Calculated properties

crystal & system & theory & remark & log10 of an upper bound on the rate constant in s⁻¹ (300 °C, in 100 Pa of N2) \\
\hline
the gas-phase reaction Al(Me-amd)I2 → Al(CH3)I2 + CH3NCNCH3 & Me-amd: N,N'-dimethylacetamidinate & transition-state theory on ωB97M(2)//PBE0-D3(BJ) with Lindemann falloff & the same calculation in ωB97M-V missed its lab check on main-group rates; the saddle lies below the separated products; a bond opens before this saddle, over an unknown barrier & -10.3 \\
the gas-phase reaction WO2F → WO2 + F & - & a collision-limit estimate on ωB97M(2)//PBE0-D3(BJ) with Lindemann falloff & not checked against measurements & -40.2 \\
the gas-phase reaction Rh(EtCp)(cod) → Rh(cod) + EtCp & cod: 1,5-cyclooctadiene & a collision-limit estimate on ωB97M-V//PBE0-D3(BJ) with Lindemann falloff & not checked against measurements; unsure, as CCSD(T) disagrees & -13.8 \\
gas-phase reaction Al(N(CH3)2)2(Me-amd) → Al(CH3NCH2)(N(CH3)2)(Me-amd) + H & Me-amd: N,N'-dimethylacetamidinate & a collision-limit estimate on ωB97M(2)//PBE0-D3(BJ) with Lindemann falloff & not checked against measurements & -16.3 \\
gas-phase reaction CHICO → CHCO + I & - & a collision-limit estimate on ωB97M(2)//PBE0-D3(BJ) with Lindemann falloff & not checked against measurements & -8.2 \\
gas-phase reaction Al(CH3CH(CH2)CH3)I2 → AlI2 + CH3CH(CH2)CH3 & - & a collision-limit estimate on CCSD(T)//PBE0-D3(BJ) with Lindemann falloff & not checked against measurements & -9.6 \\
the gas-phase reaction MoO2(acac)2 → MoO(acac)2 + O & acac: acetylacetonate & a collision-limit estimate on ωB97M-V//PBE0-D3(BJ) with Lindemann falloff & not checked against measurements; unsure, as CCSD(T) disagrees; a ground state's spin is unsure; the products need a change of spin & -26.8 \\
gas-phase reaction WO2Cl2 → WO2Cl + Cl & - & a collision-limit estimate on PBE0-D3(BJ) with Lindemann falloff & not checked against measurements & -24.1 \\
the gas-phase reaction CH3CH(CH3)NHCCH → CH3CHCH3 + CHCNH & - & a collision-limit estimate on r2SCAN-D4//PBE0-D3(BJ) with Lindemann falloff & not checked against measurements & -1.6 \\
gas-phase reaction CH3CHNC(CH3)NC(CH2)CH3 → CH3CHNCNC(CH2)CH3 + CH3 & - & a collision-limit estimate on ωB97M(2)//PBE0-D3(BJ) with Lindemann falloff & not checked against measurements & -12.4 \\
gas-phase reaction CH3C(O)CHO → OCHCO + CH3 & - & a collision-limit estimate on PBE0-D3(BJ) with Lindemann falloff & not checked against measurements & -11.4 \\
the gas-phase reaction Ru(MeCp)2 → Ru(MeCp) + MeCp & - & a collision-limit estimate on PBE0-D3(BJ) with Lindemann falloff & not checked against measurements & -29.6 \\